First-principles data

We ran r2SCAN on F bound to the Al vacancy in titanium trialuminide (TiAl3) (I4/mmm) (minimum-energy Al position, F coordination: 2 Ti + 2 Al) and found that its shortest F-Ti interatomic distance is 2.12 angstrom, its shortest F-Al interatomic distance is 2.70 angstrom and its off-center displacement of F from the vacancy at the nearest ideal Al site is 0.55 angstrom.
We ran r2SCAN+rVV10 on a single nitrogen atom on the (0001) face of ruthenium (remark: the program warned about an electronic state) and found that its shortest distance to an Ru atom at the transition state of the lowest-barrier hop is 1.84 angstrom, its vertical distance above the clean surface's outermost atom at the saddle of the minimum-barrier hop is 1.21 angstrom, its Bader charge at the transition state of the lowest-barrier hop is -0.86 e and its magnitude of the Hirshfeld atomic spin population N↑ − N↓ of the adatom at the easiest hop's saddle point is 0.00 μ_B.
When wurtzite AlN co-doped with Ca (8.33% of cation sites) and Si (8.33% of cation sites) ((0001) film, -2% biaxial strain, Al40Ca4Si4N48 SQS cell, homogeneous polarization switching via the h-BN-like structure) is calculated with PBEsol (remark: the same calculation in r2SCAN+rVV10 missed its lab check; real films switch at far lower fields), the Ec,int from the path's maximum slope, forward direction is 46.1 MV/cm and the intrinsic coercive field from the maximum slope of the switching path, backward is 47.2 MV/cm.
We ran rev-vdW-DF2 on cyclo[CH2CH2CH2CH2CH](ads) on TiN(100), N/Ti-terminated and found that its net Bader charge of the adsorbate is -0.54 e, its ΔWF on adsorption, 1.07 nm² per adsorbate is 0.23 eV and its highest adsorbate normal-mode frequency (harmonic approximation) is 2985 cm⁻¹.
When an O atom (neighbours Zn at 1.88 Å (which has 4 O), Zn at 2.01 Å (4 O), Zn at 2.09 Å (4 O), In at 2.20 Å (5 O)) in amorphous InGaZnO4 with a low mass density of 5.24 g cm⁻³ (quenched, defect-free, sample ID 3, 1 eV broadening applied, energy calibrant: measured ZnO peak) is calculated with r2SCAN with a full core hole (remark: such values missed their lab check; a learned potential made the glass), the photon energy at which the O K-edge absorption cross section first reaches 0.25 Mb is 531.76 eV, the absorption-weighted mean photon energy ⟨E⟩ at the O K edge from 528 to 548 eV is 538.36 eV and the O K-edge NEXAFS peak energy (sole peak) is 536.2 eV.
When one carbon atom captured by a single vacancy in nickel (Ni) (Fm-3m) (ferromagnetic state, vacancies in thermal equilibrium, CH4 and H2 partial pressures both 1 bar, provided no compound forms) is calculated with PBEsol on rescaled RPBE geometries (remark: not checked against measurements), the log₁₀ solubility of C (C/host atomic ratio) at 100 °C is -34.1, the log₁₀ solubility of C (C/host atomic ratio) at 400 °C is -16.2 and the log₁₀ solubility of C (C/host atomic ratio) at 800 °C is -7.7.
We ran harmonic transition-state theory on optB88-vdW//rev-vdW-DF2 on the reaction Ir(EtCp)(chd)* → Ir(cyclo[C(CHCH3)CHCHCHCH])(chd)* + H* on Ir(111) (chd: 1,3-cyclohexadiene) (remark: the same calculation in rev-vdW-DF2 missed its lab check on barriers) and found that its lg(k_fwd/s⁻¹) at 200 °C is 6.8, its lg(k_fwd/s⁻¹) at 300 °C is 8.1, its lg(k_fwd/s⁻¹) at 400 °C is 9.0, its log10 kb (s⁻¹ per site, unit coverages) at 300 °C is -15.7 and its reactive sticking coefficient at 300 °C (log10) is 0.0.
We ran PBEsol on r2SCAN geometries on a-SiO2 (1 OH : 6 Si) with a single Ru interstitial (q = -1, EF = Eg/2 above the VBM, average of the lowest-energy sites of all cells) (remark: not checked against measurements; the glass is a bond-switching model) and found that its incorporation energy with respect to bulk Ru is 5.97 eV and its solution energy relative to an isolated Ru atom is -1.80 eV.
We ran rev-vdW-DF2//r2SCAN+rVV10 on initially bare bixbyite In2O3(111), after replacing 1.7 O per nm² by 2 F each (1.78 nm² cell) and found that its surface-modification-induced change in vacuum level relative to the electrostatic potential at the slab center is 0.43 eV.
When SiGe:Bi (F-43m, [Bi] = 1.5×10²¹ cm⁻³, 6.25% of the Si sublattice) (non-SOC calculation, ordered alloy host at its undoped r2SCAN lattice constants, periodic neutral impurity array) is calculated with TASK on r2SCAN geometries (remark: the same calculation in HSE06 missed its lab check; the band is ill-defined at some k-points; the sampled k-points may miss some valleys), the Fermi level position above the VBM is 1.331 eV, the electron conductivity effective mass is 0.387 m_e and the intraband plasma frequency is 2.29 eV.
We ran transition-state theory on rev-vdW-DF2//r2SCAN+rVV10 on the reaction [C2H3O2]* + MoCl5 → Cl* + [C2H3O2]MoCl4* at a full inhibitor layer of acetic acid (bound by AcOH → C2H3O2* + ½ H2; 6.7 per nm²) on clean (111) surface of copper (cell footprint 1.48 nm², gas pressure set to 10 Pa) (remark: not checked against measurements; a higher saddle may lie on the way; an unconfirmed saddle; the adsorbed precursor is ionized, so this holds only at about one per cell; with estimated vibrations) and found that its log10 of the rate constant from the adsorbed state in s⁻¹ at 400 °C is 3.1.
We ran B3LYP-D4/C-PCM on the first transition state in the aqueous cleavage of the Si-C bond of Si(OH)3-CH2SiH3 (a cluster model of SiC or SiCO) by F⁻ (4 further explicit waters, etchant at 1 mol/L, associative path; at this point: Si-F forms) and found that its distance between the central Si and the leaving C is 1.862 angstrom, its absolute value of the imaginary frequency is 159 cm⁻¹, its length of the forming Si–F bond is 2.175 angstrom and its ∠(incoming group···central atom–leaving group) is 85 deg.
We ran rev-vdW-DF2//r2SCAN+rVV10 on the reaction Cl* + Si2H6 → H* + SiH2(SiH3)Cl on Si0.5Ge0.5(100)-(2×1), with one Cl on each dimer atom (1.22 nm² cell) (remark: r2SCAN+rVV10 missed its lab check on barriers; a lower path may exist; a lower, reacted state exists; one random arrangement of the alloy) and found that its energy barrier with respect to the adsorbed state is 1.33 eV.
When the gas-phase reaction InF2Cl → InF2 + Cl is calculated with CCSD(T)//PBE0-D3(BJ) (remark: not checked against measurements), the enthalpy of bond dissociation at 298 K is 348.2 kJ/mol.
When dissociative electron attachment to gas-phase VOBr3 yielding VBr3⁻ + O is calculated with PBE0-D3(BJ)//ωB97X-D3(BJ) (remark: not checked against measurements), the thermodynamic threshold (T = 0 K) is 2.16 eV.
We ran r2SCAN on an O atom (bonded to 4 In; 2.56 Å from the defect) at interstitial H (charge -1; as H on metal; nearest metals Ga at 1.9 Å, In at 2.0 Å, Zn at 2.5 Å, In at 3.0 Å and In at 3.1 Å) in amorphous phase of In-Ga-Zn-O with 2:1:1 cation stoichiometry (remark: such values missed their lab check; a learned potential made the glass; usually not the lowest form at this charge) and found that its C_Q (e²qQ/h) of ¹⁷O is -1.33 MHz and its EFG asymmetry parameter η is 0.50.
When the band of the Ge-Cl stretch of Cl bonded to Ge (mixed with the motion of the slab's own bonds; one mode per cell) at the reacting site after the step SiH2Cl2(g) → SiH2Cl* + Cl* (at two bonded surface atoms (bare Ge and bare Ge)) on Si(110) covered with hydrogen except at the reacting site (cell area 1.3 nm²) is calculated with PBEsol (remark: the product may have lower forms), the mean bond distance of the stretching bonds is 2.207 angstrom.
We ran r2SCAN+rVV10 on one CO2 molecule in P-doped amorphous SiO2 (PSG) with eight Si atoms for every P atom (simulation cell Si32P4O74) (diffusion bottleneck of a single cell, in an Si12O12 ring, centered 2.03 Å from the closest atom of the guest-free glass, closest contact d(C–O) = 2.42 Å) (remark: not checked against measurements; the glass is a bond-switching model) and found that its permeation activation energy EP (maximum along the most favorable pathway through the glass, measured from the free gas) is 0.51 eV, its Ea for diffusion (highest transition state on the easiest route through the glass vs. the most stable site) is 1.00 eV and its ZPVE contribution to the permeation energy barrier is 0.04 eV.
We ran r2SCAN+rVV10 on pseudomorphic Hf on single-layer WS2 (remark: this method missed its lab check on wetting) and found that its energy change per atom on transferring metal from its unstrained bulk to monolayer 1 (negative when it wets) is 1.25 eV, its film growth energy per atom for monolayer 2, referenced to the relaxed bulk metal is -0.20 eV, its film growth energy per atom for monolayer 3, referenced to the relaxed bulk metal is 0.07 eV, its change in surface free energy from the first ML at 0 K, with the metal chemical potential set to the bulk metal is 2.30 J m⁻² and its first-layer binding energy per atom with respect to isolated gas-phase atoms (positive if bound) is 5.44 eV.
We ran r2SCAN+rVV10 on the reaction Si-O + HCl → Si-Cl + H-O of one molecule with one Si-O bond in OSG network (SiCOH) of composition Si27C18O45H54 with 1.5 silicon atoms per CH3 group (pre-reactive complex for attack on Si with 3 O and 1 C neighbours, at one 1.63 Å bond chosen for a low-lying transition state, the departing O joined to 2 Si at 140° to the bond) (remark: the glass is a bond-switching model) and found that its distance between the attacked Si and the leaving O is 1.65 angstrom, its Si(attacked)–Cl(molecule) distance is 3.90 angstrom, its Cl–H distance (Cl from the molecule, H the transferred atom) is 1.30 angstrom and its d(O_leaving–H_transferred) is 1.93 angstrom.
We ran DD-PBE0 on HSE06 geometries on Cr on Ga's site in wurtzite GaN (P63mc) (charge 0, spin 3/2, about C1 symmetry, nucleus: Cr with 4 N at 1.95 to 1.99 Å, part of the defect and with the most spin) (remark: transition-metal guests' couplings missed their lab check; the orbital term is left out, and may be large) and found that its Fermi contact hyperfine coupling of ⁵³Cr is 20.9 MHz and its axial part (A∥ − A_iso)/2 of the ⁵³Cr hyperfine tensor is 4.88 MHz.
When the encounter complex of MoO2Br2 and SiF2 preceding the gas-phase insertion that yields MoO2(SiBrF2)Br (in the singlet electronic state) is calculated with ωB97M-V//ωB97X-D3(BJ) (remark: not checked against measurements), the H(298 K) − ΣH(free reactants, 298 K) is -21.1 kJ/mol.
We ran PBEsol (partly with r2SCAN force constants) + T-matrix and Boltzmann transport on a substitutional As impurity at the B site in c-boron phosphide (net charge +1, 1 unpaired e⁻, 1E20 defects/cc, temperature 300 K, relaxation-time approx., free-carrier scattering omitted) (remark: the same calculation in r2SCAN missed its lab check on dopants that give free carriers; leaves out scattering by the defect's spin or reorientation; from a small supercell, whose images affect the defect strongly) and found that its phonon frequency at 50% cumulative lattice thermal conductivity is 4.7 THz and its MFP below which phonons contribute 50% of the lattice thermal conductivity is 180 nm.
When Mo(C6H6)2(g) + 12 HCOOH(g) → Mo(s) + 24 CO(g) + 18 H2(g) is calculated with ωB97M-V with measured sublimation enthalpies (remark: this method missed its lab check), the enthalpy of reaction at 298 K is 16.93 eV.
When an Al atom (bonded to 3 C, and to N of the surface) of intact adsorbed AlMe3 on bare, distorted (100) surface of cubic TaN (coverage = 0.65/nm2) is calculated with PBEsol ΔSCF on r2SCAN+rVV10 geometries (remark: not checked against measurements; the thin slab distorts; the surface is metastable, as it has a lower form; the slab is probably too thin, so it may be 0.4 eV off), the core-level Al 2p3/2 binding-energy shift (relative to Al bonded to 3 C in gaseous AlMe3, after adding the adsorbate-free surface's work function) is -2.15 eV.
We ran optB88-vdW//rev-vdW-DF2 on CH3CHO(ads) on CoAl(110) with Al/Co termination (remark: the same calculation in rev-vdW-DF2 missed its lab check on binding energies) and found that its harmonic free energy of adsorption at 10 Pa and 200 °C is -0.10 eV, its harmonic free energy of adsorption at 10 Pa and 300 °C is 0.18 eV and its harmonic free energy of adsorption at 10 Pa and 400 °C is 0.46 eV.
When an Al atom (bonded to 2 O at 1.82 to 1.84 Å and 4 Ti at 2.77 to 2.87 Å; in the electrode's outer plane) in a stack of amorphous HfO2 between Ti3AlC(001) electrodes is calculated with r2SCAN ΔSCF (remark: atoms' shifts narrowly missed their lab check; one small model of the interface; the stack's own moments are left out), the Al 2p binding energy relative to the Fermi level, calibrated to one measured line is 72.86 eV.
When ligand exchange between NbI5 and SiH3N(CH3)2 to give Nb(N(CH3)2)I4 and SiH3I in the gas phase is calculated with transition-state theory with Eckart tunneling on ωB97M-V//ωB97X-D3(BJ) (remark: not checked against measurements), the log10 of the reaction efficiency k/k_coll at 100 °C in the high-pressure limit is -13.8, the log10 of the reaction efficiency k/k_coll at 200 °C in the high-pressure limit is -12.5, the log10 of the reaction efficiency k/k_coll at 300 °C in the high-pressure limit is -11.6 and the log10 of the reaction efficiency k/k_coll at 400 °C in the high-pressure limit is -10.9.
We ran ωB97M-V//ωB97X-D3(BJ) on the gas-phase dissociation SiF(OMe)2⁻ → SiF(OMe) + OCH3⁻ (remark: not checked against measurements) and found that its D(0 K) is 2.94 eV.
We ran ωB97M-V//r2SCAN+rVV10 on GeH4 adsorbed on α-quartz SiO2(0001) with 9.7 geminal silanols per nm² (coverage 0.70 per nm², intact) (remark: the same calculation in r2SCAN+rVV10 missed its lab check) and found that its adsorption energy E_ads (negative = exothermic) is -0.23 eV.
When niobium tin carbide MAX phase is calculated with RPBE (remark: not checked against measurements), the dimensionless electron–phonon coupling λel-ph is 0.426, the transport e-ph coupling strength in the a direction, λtr,a is 0.454, the λtr along the c axis is 0.480 and the logarithmic average phonon frequency ω_log is 22.1 meV.
When dissociative ionization of gaseous S(OH)2 by electron impact to give S(OH) + OH⁺ + 2 e⁻ is calculated with ωB97M-V//ωB97X-D3(BJ) (remark: not checked against measurements), the thermodynamic threshold (T = 0 K) is 16.15 eV.